Computed values

HSEsol gives orthorhombic Fe5Co6Ga (Cmmm) (under +1.5% shear between [001] and [010]) a magnetic moment of 2.08 μB per atom.